Simulation summary

## Ca4Bi2O9 (P-3c1)
r2SCAN results
1D u_rms(Ca) at 0 K: 0.046 Å
1D u_rms(Bi) at 0 K: 0.028 Å
1D u_rms(O) at 0 K: 0.058 Å

## Ba3Ag2Zn2P4 (P-3m1)
r2SCAN+rVV10 results
1D u_rms(Ba) at 0 K: 0.039 Å
1D u_rms(Ag) at 0 K: 0.041 Å
1D u_rms(Zn) at 0 K: 0.051 Å
1D u_rms(P) at 0 K: 0.053 Å

## La2ZnVO6 (P21/c)
r2SCAN+U results
1D u_rms(La) at 0 K: 0.034 Å
1D u_rms(Zn) at 0 K: 0.040 Å
1D u_rms(V) at 0 K: 0.037 Å
1D u_rms(O) at 0 K: 0.058 Å

## Na4Mn2O5 (Fddd)
r2SCAN+U results
1D u_rms(Na) at 0 K: 0.060 Å
1D u_rms(Mn) at 0 K: 0.038 Å
1D u_rms(O) at 0 K: 0.056 Å

## Cs2SiF6 (Fm-3m)
r2SCAN results
1D u_rms(Cs) at 0 K: 0.049 Å
1D u_rms(Si) at 0 K: 0.051 Å
1D u_rms(F) at 0 K: 0.071 Å

## BaGa2Se2S2 (Cccm)
r2SCAN+rVV10 results
1D u_rms(Ba) at 0 K: 0.043 Å
1D u_rms(Ga) at 0 K: 0.045 Å
1D u_rms(Se) at 0 K: 0.045 Å
1D u_rms(S) at 0 K: 0.055 Å

## CsHoSiS4 (P212121)
r2SCAN+rVV10 results
1D u_rms(Cs) at 0 K: 0.051 Å
1D u_rms(Ho) at 0 K: 0.037 Å
1D u_rms(Si) at 0 K: 0.048 Å
1D u_rms(S) at 0 K: 0.054 Å

## Na4Li5(BO3)3 (C2/c)
r2SCAN results
1D u_rms(Na) at 0 K: 0.068 Å
1D u_rms(Li) at 0 K: 0.080 Å
1D u_rms(B) at 0 K: 0.054 Å
1D u_rms(O) at 0 K: 0.062 Å

## VNICl3 (P-1)
r2SCAN+U+rVV10 results
1D u_rms(V) at 0 K: 0.047 Å
1D u_rms(N) at 0 K: 0.064 Å
1D u_rms(I) at 0 K: 0.049 Å
1D u_rms(Cl) at 0 K: 0.060 Å

## AuI (P42/ncm)
r2SCAN+rVV10 results
1D u_rms(Au) at 0 K: 0.045 Å
1D u_rms(I) at 0 K: 0.048 Å

## Na3SnSi3O9F (C2/m)
r2SCAN results
1D u_rms(Na) at 0 K: 0.068 Å
1D u_rms(Sn) at 0 K: 0.031 Å
1D u_rms(Si) at 0 K: 0.042 Å
1D u_rms(O) at 0 K: 0.059 Å
1D u_rms(F) at 0 K: 0.069 Å

## MgCd2ZnO4 (Imma)
r2SCAN results
1D u_rms(Mg) at 0 K: 0.051 Å
1D u_rms(Cd) at 0 K: 0.035 Å
1D u_rms(Zn) at 0 K: 0.042 Å
1D u_rms(O) at 0 K: 0.057 Å

## Sc2OSe2 (C2/m)
r2SCAN results
1D u_rms(Sc) at 0 K: 0.046 Å
1D u_rms(O) at 0 K: 0.059 Å
1D u_rms(Se) at 0 K: 0.042 Å

## LiSrAs (Pnma)
r2SCAN results
1D u_rms(Li) at 0 K: 0.093 Å
1D u_rms(Sr) at 0 K: 0.045 Å
1D u_rms(As) at 0 K: 0.044 Å

## K2VBr2F4 (Fmmm)
r2SCAN+U results
1D u_rms(K) at 0 K: 0.066 Å
1D u_rms(V) at 0 K: 0.048 Å
1D u_rms(Br) at 0 K: 0.055 Å
1D u_rms(F) at 0 K: 0.078 Å

## SrHg2O2Cl2 (P21/c)
r2SCAN results
1D u_rms(Sr) at 0 K: 0.045 Å
1D u_rms(Hg) at 0 K: 0.037 Å
1D u_rms(O) at 0 K: 0.059 Å
1D u_rms(Cl) at 0 K: 0.063 Å

## MnFeB2 (Amm2)
r2SCAN results
1D u_rms(Mn) at 0 K: 0.035 Å
1D u_rms(Fe) at 0 K: 0.036 Å
1D u_rms(B) at 0 K: 0.054 Å

## Sm3WO6(BO3) (P63)
r2SCAN results
1D u_rms(Sm) at 0 K: 0.031 Å
1D u_rms(W) at 0 K: 0.026 Å
1D u_rms(B) at 0 K: 0.051 Å
1D u_rms(O) at 0 K: 0.056 Å

## Ag6ZnF12 (R-3)
r2SCAN results
1D u_rms(Ag) at 0 K: 0.044 Å
1D u_rms(Zn) at 0 K: 0.042 Å
1D u_rms(F) at 0 K: 0.073 Å

## Mn3Co4Al (I4/mmm)
r2SCAN results
1D u_rms(Mn) at 0 K: 0.037 Å
1D u_rms(Co) at 0 K: 0.037 Å
1D u_rms(Al) at 0 K: 0.046 Å

## BaZnMnSe3 (Cmcm)
r2SCAN+rVV10 results
1D u_rms(Ba) at 0 K: 0.043 Å
1D u_rms(Zn) at 0 K: 0.047 Å
1D u_rms(Mn) at 0 K: 0.055 Å
1D u_rms(Se) at 0 K: 0.045 Å

## MnTaO4 (P-1)
r2SCAN+U results
1D u_rms(Mn) at 0 K: 0.038 Å
1D u_rms(Ta) at 0 K: 0.027 Å
1D u_rms(O) at 0 K: 0.053 Å

## Ba3Mn2IrO9 (R-3m)
r2SCAN+U results
1D u_rms(Ba) at 0 K: 0.037 Å
1D u_rms(Mn) at 0 K: 0.035 Å
1D u_rms(Ir) at 0 K: 0.028 Å
1D u_rms(O) at 0 K: 0.057 Å

## PtIn6Ge2O9 (Fm-3m)
r2SCAN results
1D u_rms(Pt) at 0 K: 0.029 Å
1D u_rms(In) at 0 K: 0.036 Å
1D u_rms(Ge) at 0 K: 0.035 Å
1D u_rms(O) at 0 K: 0.057 Å